DFT results

HSE06 hybrid DFT run on cubic NbO [Pm-3m], under biaxial strain of +3% in the (110) plane, other dimensions fixed finished: average DOS within approximately ±0.2 eV of the Fermi level = 0.231 states/eV per atom, total energy per atom referenced to zero strain = 40.99 meV/atom, avg. in-plane stress (+ = tension) = 16.73 GPa
HSE06 hybrid DFT run on AlCu [P6/mmm] finished: average DOS within approximately ±0.2 eV of the Fermi level = 0.254 states/eV per atom